DFT results

crystal; symmetry; method; D_calc [g cm⁻³]; formation energy with respect to competing phases [meV/atom]; N(EF) [per eV per atom]
Tc₂N; #194; DFT-PBEsol; 10.60; -42; 0.48